Calculated properties

Q: What does CCSD(T)//ωB97X-D3(BJ) give for the gas-phase dissociative electron attachment e⁻ + Ge(iPr)Cl3 → GeCl3⁻ + iPr (remark: not checked against measurements)?
A: The reaction threshold energy from thermochemistry at 0 K is -0.55 eV.

Task: estimate the ωB97M-V//ωB97X-D3(BJ) result for the gas-phase dissociative electron attachment e⁻ + MgCp(OtBu) → Mg(OtBu)⁻ + Cp (remark: not checked against measurements).
Answer: reaction threshold energy from thermochemistry at 0 K 2.27 eV